Calculated properties

- CoGa2Al6 intermetallic (#71): r2SCAN meta-GGA reflectance (λ = 450 nm) 66 %, reflectance (λ = 550 nm) 56 %, reflectance (λ = 633 nm) 51 %, reflectance (λ = 650 nm) 50 %
- TlCuTe (thallium copper telluride) (#187): r2SCAN+rVV10 reflectance (λ = 450 nm) 53 %, reflectance (λ = 550 nm) 43 %, reflectance (λ = 633 nm) 38 %, reflectance (λ = 650 nm) 37 %
- Ti2WZn (Fm-3m): r2SCAN meta-GGA reflectance (λ = 450 nm) 52 %, reflectance (λ = 550 nm) 56 %, reflectance (λ = 633 nm) 61 %, reflectance (λ = 650 nm) 62 %
- Au14ZnIn intermetallic (#123): r2SCAN meta-GGA reflectance (λ = 450 nm) 47 %, reflectance (λ = 550 nm) 60 %, reflectance (λ = 633 nm) 88 %, reflectance (λ = 650 nm) 89 %
- TaNbNiPd intermetallic (#99): r2SCAN meta-GGA reflectance (λ = 450 nm) 59 %, reflectance (λ = 550 nm) 60 %, reflectance (λ = 633 nm) 57 %, reflectance (λ = 650 nm) 57 %
- ZnSn4 intermetallic (#139): r2SCAN meta-GGA reflectance (λ = 450 nm) 82 %, reflectance (λ = 550 nm) 88 %, reflectance (λ = 633 nm) 90 %, reflectance (λ = 650 nm) 90 %
- Hf2FeAl (P4/mmm): r2SCAN meta-GGA reflectance (λ = 450 nm) 54 %, reflectance (λ = 550 nm) 52 %, reflectance (λ = 633 nm) 53 %, reflectance (λ = 650 nm) 52 %
- C16H8Br6IS12 (#2): r2SCAN+rVV10 reflectance (λ = 450 nm) 19 %, reflectance (λ = 550 nm) 17 %, reflectance (λ = 633 nm) 15 %, reflectance (λ = 650 nm) 14 %
- La2Ni4CuSn3 intermetallic (#115): r2SCAN meta-GGA reflectance (λ = 450 nm) 43 %, reflectance (λ = 550 nm) 46 %, reflectance (λ = 633 nm) 53 %, reflectance (λ = 650 nm) 55 %
- LaY2Cu4Ga2 intermetallic (#12): r2SCAN meta-GGA reflectance (λ = 450 nm) 45 %, reflectance (λ = 550 nm) 61 %, reflectance (λ = 633 nm) 66 %, reflectance (λ = 650 nm) 67 %
- Mg8Ga3Sn2 (Cmmm): r2SCAN meta-GGA reflectance (λ = 450 nm) 65 %, reflectance (λ = 550 nm) 62 %, reflectance (λ = 633 nm) 61 %, reflectance (λ = 650 nm) 61 %
- rock-salt thulium monoarsenide (#225): r2SCAN meta-GGA reflectance (λ = 450 nm) 35 %, reflectance (λ = 550 nm) 36 %, reflectance (λ = 633 nm) 38 %, reflectance (λ = 650 nm) 38 %